DFT results

- Tl2SnF6 (Fm-3m): r²SCAN+U cell volume per atom 18 Å³ per atom
- Cs3Au3Bi2 (No. 166): PBE calculated density 7.21 g cm⁻³, ΔE vs. competing phases -49 meV atom⁻¹, cohesive energy per atom 2.44 eV/atom
- NbSn13 (Amm2): r2SCAN total magnetic moment per atom 0.0 μB per atom
- Cu2UO2(PO4)2 (C2/m): r2SCAN maximum on-site magnetic moment 0.71 μB, magnetization 0.00 T, ferromagnetic stabilization energy relative to the lowest competing magnetic order -14 meV per magnetic atom
- LiAlRe2O8 (No. 65): r2SCAN ΔEf -2.1 eV/atom
- lithium azide (LiN3): HSE06 total magnetic moment per atom 0.0 μB per atom
- Li3FeN2 (Ibam): r²SCAN+rVV10 ΔEf -0.6 eV/atom
- LiAgTe2F10 (C2): r²SCAN+D4 theoretical Eg (direct) 4.03 eV